DFT results

Compound; Space group; Case; measured; Functional; Remark; Surface energy [J/m²]
(101)-oriented AlAu surface; I4/mcm, tetragonal; 10.5 Å film; -; PET-MAD-S 1.6 (machine-learned potential); -; 1.02
(10-10)-oriented CaGaNi2 surface; P6_3/mmc, hexagonal; 10.6 Å film; -; DFT-LDA; doubtful: it includes the strain energy of another functional's geometry; 2.06
(100)-oriented Cd5S2Te3 surface; Imm2, orthorhombic; 8.8 Å film; -; DFT-LDA; doubtful: it includes the strain energy of another functional's geometry; 0.36
(111)-oriented Co surface; Fm-3m, cubic; 4.0 Å film; Co (Fm-3m): mean surface energy = 2.282 J/m² (high temperature, near melting point); PBEsol+SOC; -; 2.39
(10-10)-oriented Pd2RhSn3Y3 surface; P-62m, hexagonal; 19.5 Å film; -; r2SCAN meta-GGA; -; 1.37
(10-10)-oriented AgAlY surface; P-62m, hexagonal; 12.4 Å film; -; WC; doubtful: it includes the strain energy of another functional's geometry; 1.52
(11-20)-oriented CuInPd2 surface; P3m1, trigonal; 4.4 Å film; -; HSE06 hybrid DFT; doubtful: it includes the strain energy of another functional's geometry; 0.98
(11-20)-oriented CoNi3Pd surface; R3m, rhombohedral; 5.1 Å film; -; DFT (PBEsol); -; 2.35
Sc4TiIr5; P4/mmm; (110) surface, 6.5 Å film; -; DFT (PBEsol); -; 2.11
(10-10)-oriented AlTaTi surface; P6_3/mmc, hexagonal; 11.8 Å film; -; PET-OMat-S (machine-learned potential); -; 2.21
(10-10)-oriented FeMnSi surface; P-62m, hexagonal; 5.5 Å film; -; r2SCAN meta-GGA; -; 2.27
(11-20)-oriented NaSe surface; P6_3/mmc, hexagonal; 11.6 Å film; -; DFT-LDA; doubtful: it includes the strain energy of another functional's geometry; 0.45
(100)-oriented CuHfPd2 surface; I4/mmm, tetragonal; 9.8 Å film; -; SevenNet-0 (machine-learned potential); -; 1.44
CoGe2; I4/mcm; (101) surface, 3.8 Å film; -; PET-OMat-S (machine-learned potential); -; 0.94
(101)-oriented SnZr2 surface; I4/mcm, tetragonal; 8.7 Å film; -; r2SCAN meta-GGA; -; 1.55
(110)-oriented AuCu2Rh surface; P4/mmm, tetragonal; 5.8 Å film; -; DFT (PBEsol); -; 1.83
(110)-oriented Al4Ni2PtRu surface; P4mm, tetragonal; 10.6 Å film; -; SevenNet-l3i5 (machine-learned potential); -; 1.56
(010)-oriented AlBa2 surface; C2/m, monoclinic; 9.1 Å film; -; PET-OMAD-S (machine-learned potential); doubtful: a label or description may not fit the structure that was computed; 0.25
(100)-oriented Na2PtTe2 surface; Cmc2_1, orthorhombic; 7.8 Å film; -; r²SCAN+SOC; doubtful: it includes the strain energy of another functional's geometry; 0.58
(100)-oriented NbSiY surface; I4/mmm, tetragonal; 5.9 Å film; -; vdW-DF2; doubtful: it includes the strain energy of another functional's geometry; 1.60
(110)-oriented AlFe2Mo surface; Fm-3m, cubic; 4.1 Å film; -; EAM (force field); not the ground state; 1.60
PdPS; P213; (001) surface, 5.8 Å film; -; rMS-RPBEl; doubtful: it includes the strain energy of another functional's geometry; 0.28
(100)-oriented GaRh2SiY surface; P4/nmm, tetragonal; 8.1 Å film; -; HSE06 hybrid DFT; doubtful: it includes the strain energy of another functional's geometry; 1.61
(001)-oriented NiSi2Zr surface; Cmcm, orthorhombic; 7.6 Å film; -; DFT (PBEsol); -; 1.72
(001)-oriented GeHfMo surface; Pnma, orthorhombic; 16.5 Å film; -; BEEF-vdW; doubtful: it includes the strain energy of another functional's geometry; 2.19
(010)-oriented Mg2O3Zn surface; Ama2, orthorhombic; 11.9 Å film; -; SevenNet-0 (machine-learned potential); -; 0.77
(100)-oriented Ba2LaRh surface; P4/nmm, tetragonal; 6.1 Å film; -; HSE06 hybrid DFT; doubtful: it includes the strain energy of another functional's geometry; 0.54
(001)-oriented Bi2CaO4 surface; C2/m, monoclinic; 18.3 Å film; -; MACE-MPA-0+D3(BJ) (machine-learned potential); -; 0.43
(110)-oriented Sb2Sr surface; P2_1/m, monoclinic; 12.7 Å film; -; DFT (PBEsol); -; 0.59
(111)-oriented Cu3Pt surface; Pm-3m, cubic; 10.6 Å film; -; PET-MAD-S 1.6 (machine-learned potential); -; 1.70
In3Ga2P2Sb3; R3m; (11-20) surface, 6.5 Å film; -; PET-OMAD-S+D3(BJ) (machine-learned potential); -; 0.71
(10-11)-oriented TaTi2 surface; P6/mmm, hexagonal; 4.5 Å film; -; r²SCAN+SOC; doubtful: it includes the strain energy of another functional's geometry; 2.17